Simulation summary

When YBi(PO4)2 [I-4m2] is calculated with r²SCAN, the rms displacement along one axis at 298 K (Y) is 0.070 Å, the rms displacement along one axis at 298 K (Bi) is 0.072 Å, the rms displacement along one axis at 298 K (P) is 0.066 Å and the rms displacement along one axis at 298 K (O) is 0.090 Å.

When K4CdAs2 (potassium cadmium arsenide) [No. 166] is calculated with r2SCAN+rVV10, the rms displacement along one axis at 298 K (K) is 0.181 Å, the rms displacement along one axis at 298 K (Cd) is 0.152 Å and the rms displacement along one axis at 298 K (As) is 0.150 Å.

When Bi2SnSe4 (bismuth tin selenide) [No. 166] is calculated with r2SCAN+rVV10, the rms displacement along one axis at 298 K (Bi) is 0.123 Å, the rms displacement along one axis at 298 K (Sn) is 0.127 Å and the rms displacement along one axis at 298 K (Se) is 0.114 Å.

We ran r2SCAN+rVV10 on ordered PtSe0.5S1.5 [No. 12] and found that its rms displacement along one axis at 298 K (Pt) is 0.072 Å, its rms displacement along one axis at 298 K (Se) is 0.082 Å and its rms displacement along one axis at 298 K (S) is 0.083 Å.